{"compound": "CdGeN2", "system": "(010) film, thickness t ≈ 14 Å (ordered-cell indices), Mg substitution at the outermost Cd sites", "method": "DFT (PBEsol)", "computed VBM–CBM gap [eV]": 1.09}
{"compound": "Mg4PdBi", "system": "(001) film, thickness t ≈ 10 Å (ordered-cell indices), Zn substitution at the outermost Mg sites", "method": "DFT (r2SCAN)", "computed VBM–CBM gap [eV]": 0.00}
{"compound": "V4AgTe8", "space_group": "F-43m", "system": "(0 0 1) surface, 16.3 Å thick film", "method": "DFT (r2SCAN)", "computed VBM–CBM gap [eV]": 0.00}
{"compound": "In3GaAl2AsP5", "space_group": "Cm", "method": "GW (G₀W₀@r2SCAN)", "computed VBM–CBM gap [eV]": 2.16}
{"compound": "MnCu2Ge", "space_group": "Cmcm", "method": "DFT (PBEsol)", "computed VBM–CBM gap [eV]": 0.00}
{"compound": "La2YIn3Se6", "space_group": "C2/m", "method": "hybrid DFT (HSE06)", "computed VBM–CBM gap [eV]": 1.50}
{"compound": "RuAsSe", "space_group": "P21/c", "method": "hybrid DFT (HSE06)", "computed VBM–CBM gap [eV]": 1.22}
{"compound": "Mg2GeO4", "space_group": "Fddd", "system": "(0 0 1) surface, 10.8 Å thick film", "method": "DFT (r2SCAN)", "computed VBM–CBM gap [eV]": 3.62, "experiment": "Mg2GeO4 (spinel, Fd-3m): optical gap = 5.1 eV (film, spectroscopic ellipsometry)"}